r2SCAN predicts that KClF4 (I4/mcm, #140) has a ΔHf of -1.55 eV/atom. r2SCAN predicts that ThPaZr2Sb2 (I4mm, #107) has a magnetic moment of 0.00 μ_B/atom. Boltzmann equation in the hybrid HSE06 predicts that CsRbKAuPb3Sn (Pc, #7) (temperature: 300) has an average lattice thermal conductivity at 300 K from the Boltzmann transport equation (HSE06) of 0.28 W m⁻¹ K⁻¹, a lattice contribution to the thermal conductivity at 300 K, minimized over direction (Boltzmann equation, HSE06 hybrid functional) of 0.18 W m⁻¹ K⁻¹, a ratio of maximum to minimum directional lattice thermal conductivity at 300 K from the Boltzmann transport equation with HSE06 of 2.62, an average phonon broadening relative to mode frequency at 300 K from the BTE with the HSE06 hybrid functional of 7.10 % and a proportion of lattice thermal conductivity due to interband phonon tunnelling at 300 K (Boltzmann transport, HSE06) of 24.00 %. HSE06 gives TaBO4 (I41/amd) an E (HSE06) of 436 GPa, a modulus of rigidity from HSE06 of 173 GPa and a bulk modulus of 302 GPa. r2SCAN+rVV10 predicts that Cr2SiBi (P-1, #2) has a volume of 18.5 A^3/atom. r2SCAN+rVV10 gives Ba2P (I4/mmm, #139) a calculated density of 4.48 g/cm³, a cohesive energy of the solid of 3.70 eV/atom and a DOS at the Fermi level of 0.395 per eV per atom. r2SCAN predicts that Fe2Co3Sn (P-3m1, #164) has a ΔHf of -0.09 eV/atom. r2SCAN predicts that the (001) surface of Mn3FeIr2 (Imma) has an E_surf of 2.18 J/m². r2SCAN+rVV10 predicts that AgInZrTe4 (P4_122, #91) has a calculated density of 6.20 g/cm³, an E_hull (compound itself excluded from the hull) of 75 meV per atom and a cohesive energy of the solid of 3.68 eV/atom. r2SCAN predicts that LiBe2H3(BH4)2 (I-4, #82) has a volume of 8.9 A^3/atom. r2SCAN gives GaGe3N5 (P6_3/m, #176) a magnetic moment of 0.00 μ_B/atom. RPBE predicts that Y2BiSe (P6_3/mmc, #194) (compare: mixture) has a V0 (RPBE) of 28.74 A^3/atom and a RPBE enthalpy of formation ΔHf at 0 K of -1.261 eV/atom.